Calculated properties

1. amorphous In-Ga oxide (In:Ga = 3:1), O atom (bonded to 4 In; 3.98 Å from the defect) (the higher in shift of 2 such) at an O vacancy holding two H (charge +2; as one H on metal and a hydroxyl; the missing O was bonded to 1 In and 2 Ga; nearest metals Ga at 1.7 Å, Ga at 2.2 Å, In at 2.4 Å, In at 3.2 Å and Ga at 3.4 Å): r²SCAN (remark: not checked against measurements; a learned potential made the glass; includes a lasting rearrangement of the glass; without the cell's charged background, about 0.2 eV higher per unit of positive charge; with the core hole its sign may differ) initial-state chemical shift of the O 1s binding energy from its mean in the defect-free film 0.18 eV, initial-state contribution to the O 1s binding energy shift, referenced to the same atom with no defect present 0.06 eV
2. gaseous MoMe2, name: dimethylmolybdenum: r²SCAN-D4//ωB97X-D3(BJ) (remark: not checked against measurements; a ground state's spin is unsure) EA_ad 0.36 eV
3. polar o-ZrO<sub>2</sub> with 6.25% of the cations replaced by Ba and 3.12% of the O sites left vacant as compensation, film orientation (111), -2% biaxial strain, Zr<sub>30</sub>Ba<sub>2</sub>O<sub>62</sub> simulation cell, one quasi-random structure: HSE06 on r²SCAN+rVV10 geometries (remark: not checked against measurements) calculated band gap (counting any defect levels) 5.23 eV
4. SiHF<sub>2</sub>* → SiF<sub>2</sub>* + H* on the Si/Ti-terminated C54-TiSi<sub>2</sub>(131) surface (lattice parameters a < b < c): RPBE//rev-vdW-DF2 forward activation barrier from the adsorbed reactant 0.61 eV
5. LaScO<sub>3</sub> perovskite, film orientation (110), biaxial strain -2%, space group Pnma (No. 62): PBEsol (remark: not checked against measurements) strain energy with respect to the stress-free structure 25.3 meV per formula unit, avg. in-plane stress (tensile +, compressive −) -4.3 GPa
6. CH<sub>2</sub>CC on Al/Sc-terminated Al<sub>3</sub>Sc(111): rev-vdW-DF2 nearest-neighbour C_ads–Al_surf distance 1.97 angstrom, nearest-neighbour C_ads–Sc_surf distance 2.34 angstrom, d<sub>max</sub>(C-C) within the adsorbate 1.41 angstrom, adsorbate C–H bond length 1.10 angstrom
7. magnesium monoxide, As<sub>O</sub>, uncharged, spin magnetic moment 1 μ<sub>B</sub>: PBEsol As-Mg bond length (6 nearest Mg atoms) 2.31 angstrom
8. reaction C6H6* → cyclo[CCHCHCHCHCH]* + H* on Si-terminated tetragonal MoSi2(112) precovered with 16.9 Si per nm², slab area 1.24 × 10⁻¹⁴ cm² per cell: harmonic transition-state theory on rev-vdW-DF2 (remark: this method missed its lab check on clean surfaces' barriers; the surface itself rearranges; the layer rearranges into a lower form than its reference; the layer has a lower arrangement that the search missed; counts from the reactant's rearranged layer; the top may be too high, as its layer is in a higher form than the reactant's) log10 k<sub>f</sub>(200 °C) in s⁻¹ -1.3, log10 k<sub>f</sub>(300 °C) in s⁻¹ 1.1, log10 k<sub>f</sub>(400 °C) in s⁻¹ 2.7, log10 of the reverse reaction rate per site in s⁻¹ at unit coverages and 300 °C -6.8
9. hydrogen-terminated Si(001)-2×1 surface with SB steps in the non-rebonded configuration, reaction SiH3(g) + H* → SiH4(g) (abstraction by a radical) at a surface Si atom at a step's edge, slab model with a 4.73 nm² lateral cell: transition-state theory on r²SCAN+rVV10 (remark: this method missed its lab check on barriers; a barrierless path may exist) log10 of the gas-surface reaction rate in s⁻¹ per free site at a reactant gas pressure of 1 Torr and 400 °C 4.5, log10 of the gas-surface reaction rate in s⁻¹ per free site at a reactant gas pressure of 1 Torr and 600 °C 4.4, log10 of the gas-surface reaction rate in s⁻¹ per free site at a reactant gas pressure of 1 Torr and 800 °C 4.3, log10 of the gas-surface reaction rate in s⁻¹ per free site at a reactant gas pressure of 1 Torr and 1000 °C 4.3
10. substitutional N at the O site in a-InGaZnO with In:Ga:Zn = 2:3:1, O site, originally CN = 3 with r(O–Ga) = 1.85, 2.02 Å and r(O–In) = 2.09 Å, E<sub>C</sub> − E<sub>F</sub> = 0, w.r.t. ½N<sub>2</sub> and ½O<sub>2</sub>: DD-PBE0 (remark: a learned potential made the glass; not checked against measurements, and a related check on crystals missed; a single hole may be bound too weakly; one site in one model) defect formation energy E^f[X^q] for q = 0 4.59 eV
11. a single Mo adatom on two layers of pseudomorphic Pd on Ru(0001): transition-state theory on r²SCAN+rVV10 (remark: not checked against measurements; functionals disagree on its spin; the added element's arrangement is assumed) Γ<sub>hop</sub> per path in the easiest direction at 25 °C 3.7e+10 s⁻¹, Γ<sub>hop</sub> per path in the easiest direction at 100 °C 8.4e+10 s⁻¹
12. hydroxylated m-HfO<sub>2</sub>(-111) slab with 2.3 singly coordinated and 2.3 bridge-bonded OH groups per nm² of surface, surface O atom (bonded to H and Hf, and to Al of the adsorbate; donating an H bond to O; level with the adsorbate-free surface's top heavy atom) beside intact adsorbed AlMe2Cl, adsorbate coverage of 0.76 per nm²: PBEsol ΔSCF on r²SCAN+rVV10 geometries (remark: its lab check passed, but had no case like this) O 1s binding energy (referenced to the vacuum level of the adsorbate-free surface, calibrated to one measured line) 536.78 eV, XPS chemical shift of O 1s from the substrate component 1.43 eV
13. CsCl-type RuAl Σ75 (3 -4 0)/(2 -11 10) asymmetric grain boundary (θ = 52.2°) with F solute atoms, lowest configuration found in the search, areal density 3.0 solute atoms/nm²: PBEsol + Landauer transport (remark: the same calculation in r2SCAN missed its lab check on pure metals' clean boundaries; the solute changed the boundary's structure; without spin, though a magnetic state lies lower; may not be converged) excess specific resistance relative to the clean boundary 0.64 fΩ m², Sharvin-corrected specific resistance 1.92 fΩ m², mean electron reflection probability for incidence from the (3 -4 0) grain 72.3 %, mean electron reflection probability for incidence from the (2 -11 10) grain 72.4 %, Landauer G/A 0.3773 ×10¹⁵ S/m²
14. SiCl<sub>3</sub>I on Ni-terminated delta-Ni<sub>2</sub>Si(100) (axes b < a < c): optB88-vdW//rev-vdW-DF2 (remark: the same calculation in rev-vdW-DF2 missed its lab check) adsorption energy ΔE<sub>ads</sub> (exothermic negative) -1.35 eV, formation energy referenced to gas-phase HCl, SiH<sub>4</sub>, HI and H<sub>2</sub> -4.45 eV
15. short-circuited Rh(001)/BaTiO<sub>3</sub>(001)/Rh(001) capacitor with a tetragonal P4mm film, 17 cation planes thick, ending in TiO2, fcc Rh strained to fit the film, abrupt single-domain model: spin-polarized r²SCAN+rVV10 on geometries relaxed without spin (remark: the same calculation in r2SCAN+rVV10 missed its lab check; carriers spilled into the film in r2SCAN+rVV10, so barriers and fields reflect a pinned band edge, not the interface; includes any change in the interface's bonding) n-type Schottky barrier for P away from the electrode relative to P toward it 0.64 eV
16. amorphous 4:1:1 indium-gallium-zinc oxide, O atom (bonded to 1 In, 2 Ga and 1 Zn at 1.92 to 2.27 Å), quenched sample no. 4, free of defects: LAK on r²SCAN geometries (remark: such values missed their lab check; a learned potential made the glass; the sign means little, as η is near 1) C_Q(¹⁷O) 2.70 MHz
17. hydrogen-containing Σ = 3 (111)[1-10] symmetrical tilt (coherent twin) boundary in face-centred cubic Cu, interstitial occupancy, solute areal density of 1.51×10¹⁴ cm⁻²: LAK + Landauer transport (remark: the same calculation in r2SCAN missed its lab check on pure metals' clean boundaries; the solute hardly binds there; the solute's site lies off the boundary plane; may not be converged) excess specific resistance relative to the clean boundary 0.0304 fΩ m², Sharvin-corrected specific resistance 0.0561 fΩ m², mean reflection coefficient for electrons 5.89 %, Landauer G/A 1.050 ×10¹⁵ S/m²
18. gaseous Si(OMe)3(OSiMe3): PBE0-D3(BJ) shortest Si–O bond distance between the central atom and a ligand 1.612 angstrom, maximum Si-O distance between the central atom and its ligands 1.628 angstrom, IAO partial charge of the central Si atom 1.82 e, Q<sub>Bader</sub> of the central Si 3.28 e
19. iridium (space group Fm-3m, #225), A-type step on the (111) surface, unreconstructed, monatomic height: RPBE on rescaled PBEsol geometries (remark: not checked against measurements; not resolved from the numerical error) step-step interaction coefficient A (energy per unit length A/w², terrace width w) 269 meV Å
20. methylated amorphous SiO2 (a model of SiOCH), with 2.8 Si-CH3 and 1.4 OH per nm², reaction O-H* + AlEt3 → O-AlEt2* + C2H6 (AlEt3 = triethylaluminium) at a full inhibitor layer of (dimethylamino)trimethylsilane (bound by SiMe3(NMe2) + H* → SiC3H9* + C2H7N; 0.7 per nm²), 1.45 nm² cell, gas at 10 Pa: transition-state theory on r²SCAN+rVV10 (remark: not checked against measurements; one patch of a glass that a learned potential made; the slab may have a lower form; with estimated vibrations) log10(net TOF / s⁻¹) at 150 °C, without competing reactions -7.6, log10(net TOF / s⁻¹) at 250 °C, without competing reactions -6.6, log10(net TOF / s⁻¹) at 350 °C, without competing reactions -5.9
21. aqueous conversion of [Ni(C2H6O7P2)(H2O)4] (octahedral, triplet, ligand bound by 2 phosphoryl O, protonated at alcohol O and phosphoryl O ×2) to [Ni(C2H6O7P2)(H2O)5] (octahedral, triplet, ligand bound by 1 phosphoryl O, protonated at alcohol O and phosphoryl O ×2), balanced by liquid water; ligand, in any protonation state: 1-hydroxyethane-1,1-diphosphonate: LC-ωPBE-D3(BJ)/SMD//B3LYP-D4 with no outer waters (remark: not checked against measurements) ΔG° at 25 °C 23.7 kJ mol⁻¹
22. BH overlayer on W(110), slab area 1.14 × 10⁻¹⁴ cm² per cell: r²SCAN+rVV10//rev-vdW-DF2 average formation energy per adsorbed species at 0.9 per square nanometre, relative to BH<sub>3</sub> and H<sub>2</sub> in the gas phase -2.13 eV, average formation energy per adsorbed species at 5.3 per square nanometre, relative to BH<sub>3</sub> and H<sub>2</sub> in the gas phase -2.33 eV, average formation energy per adsorbed species at 7.9 per square nanometre, relative to BH<sub>3</sub> and H<sub>2</sub> in the gas phase -2.25 eV, average formation energy per adsorbed species at 14.1 per square nanometre, relative to BH<sub>3</sub> and H<sub>2</sub> in the gas phase -2.14 eV, average formation energy per adsorbed species at 16.7 per square nanometre, relative to BH<sub>3</sub> and H<sub>2</sub> in the gas phase -1.97 eV, average formation energy per adsorbed species at 19.3 per square nanometre, relative to BH<sub>3</sub> and H<sub>2</sub> in the gas phase -1.83 eV
23. α-aluminum(III) oxide (space group R-3c, #167), C<sub>O</sub>-H<sub>i</sub>, minimum-energy configuration at every charge state: HSE06 (remark: not checked against measurements) relaxation volume of the defect with charge +1, electron chemical potential at the VBM 7.3 Å³, relaxation volume ΔV<sub>rel</sub> of the +1 charge state, Fermi energy at the conduction band edge 15.5 Å³, ∂E^f/∂ε<sub>biax</sub>, (001) plane, tensile ε > 0, q = +1, E<sub>F</sub> = VBM -125 meV/%, lowest slope of formation energy vs. tensile strain among defect orientations, uniaxial stress along [100], charge +1, Fermi level at the valence band maximum -67 meV/%, formation energy change per unit tensile strain under [100] uniaxial stress, highest value over orientations, q = +1, E<sub>F</sub> at the valence band maximum -24 meV/%
24. gas-phase silylation Rh(CH2CHCHCH2)Cp + SiH4 → Rh(CH2CHCHCH2)(SiH3) + CpH: ωB97M-V//ωB97X-D3(BJ) Eckart tunnelling factor κ at 100 °C for the highest TS 1, Eckart tunnelling factor κ at 200 °C for the highest TS 1, Eckart tunnelling factor κ at 300 °C for the highest TS 1, Eckart tunnelling factor κ at 400 °C for the highest TS 1
25. A-type lanthanum sesquioxide, Ni<sub>La</sub>, using elemental reference phases for the atomic chemical potentials: rev-vdW-DF2 with HSE06 band edges (remark: not checked against measurements) energy of defect formation with the Fermi level at the gap centre 7.73 eV, energetically most favorable charge state, Fermi level halfway between VBM and CBM -1 e
26. slab model of the orthorhombic Pbcn ZrO<sub>2</sub> (100) surface (free-standing, 6 cation layers), indices in the a, b, c = 5.0, 5.6, 5.2 Å setting, adsorbate-free: one-shot HSE06 on r²SCAN+rVV10 orbitals and geometries (remark: not checked against measurements; the Pbcn crystal isn't quite a minimum; it may have no barrier to the lower form; only metastable) surface energy γ (mean of both faces) 2.06 J m⁻², ΔE vs. bulk monoclinic (P21/c) 733.2 meV per cation
27. bare TiN(100) surface, SiH2I2 adsorbed, 1.16 nm² of surface per supercell: r²SCAN+rVV10 shift in the slab cell's dipole moment caused by adsorption (positive end towards vacuum counted as positive) -1.14 e Å, work function change ΔΦ on adsorption 1.75 eV, shift in the adsorption energy due to zero-point vibrations -0.03 eV, entropy change upon adsorption within the harmonic approximation, T = 250 °C, p = 1 bar -165 J/(mol K)
28. amorphous InGaZnO4, Ga atom (bonded to 4 O; to 5 O without the defect; 2.39 Å from the defect) at an O vacancy (charge +2; the missing O was bonded to 2 Ga and 1 Zn; nearest metals Ga at 2.3 Å, Zn at 2.4 Å, Ga at 2.4 Å, Ga at 3.1 Å and In at 3.5 Å): r²SCAN (remark: such values missed their lab check; a learned potential made the glass; the sign means little, as η is near 1) C_Q(⁷¹Ga) -7.9 MHz, quadrupole asymmetry parameter η 0.91
29. one Cl atom replacing one O atom in amorphous In-Ga oxide (In:Ga atomic ratio 1:1), charge +1, as a chloride ion, with Cl bonded to Ga at 2.45 Å, In at 2.51 Å, Ga at 2.60 Å, In at 2.85 Å: r²SCAN (remark: a learned potential made the glass) ω<sub>max</sub> of the defect (harmonic, host fixed) 261 1/cm, Bader charge of that Cl -0.65 e
30. the reaction TiF4* + AlH2* → AlH2F* + TiF3* on Al-terminated Al3Ti(110): harmonic transition-state theory on r²SCAN+rVV10//rev-vdW-DF2 (remark: the same calculation in rev-vdW-DF2 missed its lab check on barriers; the saddle has no imaginary mode on a rigid slab) log10 k<sub>fwd</sub> (s⁻¹ per site, unit coverages) at 200 °C 6.5, log10 k<sub>fwd</sub> (s⁻¹ per site, unit coverages) at 300 °C 7.6, log10 k<sub>fwd</sub> (s⁻¹ per site, unit coverages) at 400 °C 8.4
31. bixbyite diindium trioxide, Te<sub>O</sub>, charge 0, atom: O with 4 In at 2.10 to 2.57 Å and 1 Te at 2.68 Å, 2.7 Å from the defect: r²SCAN ground-state partial charge on oxygen from Bader analysis -1.28 e, Δq<sub>Bader</sub>(O) relative to the pristine bulk 0.01 e
32. Co + In system (two neutral atoms in free space), energies in the center-of-mass system, collision at zero impact parameter, lowest state found: scalar-relativistic MP2 (remark: not checked against measurements; less sure, as one determinant describes the pair poorly) minimum internuclear distance at a collision energy of 30 eV 1.359 angstrom